We ran optB88-vdW on a neutral V_{Cr} center in CrAl in #227 (32-atom cell, Cr-rich) (remark: doubtful: it includes the strain energy of another functional's geometry) and found that its energy of formation is 1.94 eV.
We ran HSE on a neutral V_{O} center (site 2 of 6) in angelellite (Fe4As2O11) (34-atom cell, from the pure elements) (remark: not the ground state) and found that its energy of formation is 2.40 eV.
We ran HSE on a neutral V_{Ag} center (site 4 of 7) in Ag14SnGe in #38 (32-atom cell, from the pure elements) (remark: doubtful: it includes the strain energy of another functional's geometry) and found that its energy of formation is 0.70 eV.
When a neutral Ca_{i} center in CaPS3 in #148 (40-atom cell, from the pure elements) is calculated with LDA (remark: doubtful: it includes the strain energy of another functional's geometry), the energy of formation is -1.60 eV.
When a neutral V_{Ba} center (14-fold site) in Ba5Pt2In in #69 (32-atom cell, from the pure elements) is calculated with rev-vdW-DF2 (remark: doubtful: it includes the strain energy of another functional's geometry), the energy of formation is 0.70 eV.
When a neutral V_{Zr} center (site 1 of 5) in HfZr5NbN7 in #160 (42-atom cell, from the pure elements) is calculated with HSE (remark: doubtful: it includes the strain energy of another functional's geometry), the energy of formation is 2.21 eV.
We ran r²SCAN on a neutral Cu_{i} center in LaCu4AsP2 in #129 (32-atom cell, from the pure elements) and found that its energy of formation is 0.95 eV.
When a neutral V_{Ru} center (next to 7 Al, 6 Ru and 1 Ta) in TaRu6Al5 in #65 (36-atom cell, from the pure elements) is calculated with MACE-MPA-0 (machine-learned potential), the energy of formation is 1.77 eV.